DFT results

SnGeSb8Te14 (P2/m)
functional: rev-vdW-DF2
formation energy from the elements: -0.15 eV atom⁻¹

hexagonal PbZnSSe (P-6m2, #187)
functional: PET-MAD-S 1.6 (machine-learned potential)
remark: doubtful: it includes the strain energy of another functional's geometry
formation energy from the elements: -0.59 eV atom⁻¹

Pt2CoIrSi4 (Pm)
functional: AM05
remark: doubtful: it includes the strain energy of another functional's geometry
formation energy from the elements: -0.73 eV atom⁻¹

rhombohedral Ga<sub>7</sub>N<sub>2</sub>P<sub>5</sub> (R3m, #160)
functional: GGA-PBEsol
formation energy from the elements: -0.28 eV atom⁻¹

B1 PbTe
functional: PET-OMAD-S (machine-learned potential)
formation energy from the elements: -0.37 eV atom⁻¹
expt.: formation enthalpy = -70.7 kJ/mol (298 K)

Ge2Ga2Te5 (P-3m1)
functional: MS2
remark: doubtful: it includes the strain energy of another functional's geometry
formation energy from the elements: -0.13 eV atom⁻¹

monoclinic NbTe4W (P21/m, No. 11)
functional: optB88-vdW
formation energy from the elements: -0.19 eV atom⁻¹

AgCu3In2 (Amm2)
functional: PW91
remark: doubtful: it includes the strain energy of another functional's geometry
formation energy from the elements: 0.12 eV atom⁻¹

tetragonal Li<sub>2</sub>Be<sub>2</sub>CS (P4mm, #99)
functional: PBE+D3(BJ)
formation energy from the elements: -0.50 eV atom⁻¹

trigonal TaWMo<sub>3</sub>P<sub>5</sub> (P3m1, #156)
functional: GGA-PBEsol
formation energy from the elements: -0.75 eV atom⁻¹

trigonal ZrSnSe<sub>4</sub> (P-3m1, #164)
functional: r2SCAN+D3(BJ)-ATM
remark: doubtful: it includes the strain energy of another functional's geometry
formation energy from the elements: -1.00 eV atom⁻¹

monoclinic Sn<sub>4</sub>Si<sub>3</sub>C (Pm, #6)
functional: DFT-LDA
formation energy from the elements: 0.25 eV atom⁻¹